Simulation summary

Formula; System; Method; Remark; Transition level above valence band of GaN (+1/0) [eV]
N vacancy plus H close to the interface between Si3N4 and a polar face of GaN; 3.9 Å into the GaN from interface 1, the Ga face, (0001), of GaN against Si3N4; HISS; "one site in one model; a metastable level in HSE06; the same calculation in HSE06 missed its lab check"; 2.27